LiAl (Pm-3m) by r2SCAN => bulk modulus B 45 GPa
In5Sb3S3 (Pmm2, orthorhombic) by r²SCAN+rVV10 => bulk modulus B 28 GPa
CuZnGaSe3 (Cm) by r2SCAN => bulk modulus B 67 GPa
Ag2BeGeSe4 (I-4, tetragonal) by r²SCAN+rVV10 => bulk modulus B 62 GPa